First-principles data

With MACE-MPA-0 (machine-learned potential), we obtain for CsCl-type AgGd (remark: without LO-TO splitting) a highest zone-center phonon of 95 cm⁻¹.

Calculations on LiPb2O6I in Fm-3m with MACE-MPA-0 (machine-learned potential) (remark: without LO-TO splitting) yield a highest zone-center phonon of 661 cm⁻¹.

With PBE+D3(BJ), we obtain for In4P2AsSb in No. 115 (-1.5% equibiaxial strain in (001)) (remark: without LO-TO splitting) a highest zone-center phonon of 314 cm⁻¹.

Calculations on CuMnV2S7 in C2 with PET-OMat-S (machine-learned potential) (remark: without LO-TO splitting) yield a highest zone-center phonon of 416 cm⁻¹.